Computed values

Within r2SCAN with HSE06 band edges, the point defect $\mathrm{Ni_{Zn}}$ in tetragonal silver zinc gallium oxide (AgZn$_2$GaO$_4$) (space group I$\bar{4}$2m) (at the chemical potentials of the host's decomposition phases) (remark: further charges may be stable) is found to have a formation energy at the VBM for charge state +1 of 0.03 eV and a formation energy at the VBM for charge state 0 of 0.89 eV.